DFT results

Calculations on the band of the Si-H stretch of SiH bonded to three Si (one mode per cell) at the reacting site after the step GeH4(g) → GeH3* + H* (at neighbouring atoms of two dimers in one row (bare Si and bare Ge)) on clean (2 × 1) Si(001) surface (2.4 nm² per periodic cell) with rev-vdW-DF2 (remark: the product may have lower forms) yield a ⟨d⟩ of the stretching bonds of 1.508 Å.
With rev-vdW-DF2, we obtain for the band of the antisymmetric C-H stretch of CH3 bonded to N (the 3rd highest in wavenumber of 3 such; 2 modes per cell) at the reacting site after the step O-H* + O-Hf(C5H5)(NMe2)2* → (O)2Hf(C5H5)(NMe2)* + HNMe2 (earlier: HfCp(NMe2)3 binds at O-H and loses NMe2 as HNMe2) on amorphous SiO2 with 4.1 OH/nm² (1.5 nm² per periodic cell) (remark: one small patch, and a learned potential made the glass; the product may have lower forms) a ⟨d⟩ of the stretching bonds of 1.107 Å.
Calculations on the band of the antisymmetric N-H stretch of hydrogen-bonded NH2 bonded to Hf and Si (one mode per cell) at the reacting site after the step N-H* + Hf(OMe)4 → N-Hf(OMe)3* + MeOH on β-Si3N4(0001) with 6.0 NH2 and 6.0 NH per nm² (1.5 nm² cell) with r2SCAN+rVV10 (remark: the product may have lower forms) yield a ⟨d⟩ of the stretching bonds of 1.017 Å, a longitudinal interatomic force constant (Cartesian IFC) of the bond of 39.5 eV/Å² and a length of the H···N hydrogen bond of 2.17 Å.